{"formula": "a-Al0.68Hf0.19Si0.13O1.66", "xc": "r²SCAN", "remark": "a learned potential made the glass", "static relative permittivity εr": 9.362}
{"formula": "amorphous Si59Ge30B11 oxide", "xc": "r²SCAN", "remark": "a learned potential made the glass", "static relative permittivity εr": 4.125}
{"formula": "a-Ge0.43Si0.17Se0.4", "xc": "r²SCAN", "remark": "a learned potential made the glass", "static relative permittivity εr": 15.971}
{"formula": "a-Zn0.7Sn0.18In0.12O1.24", "xc": "r²SCAN", "remark": "a learned potential made the glass", "static relative permittivity εr": 14.091}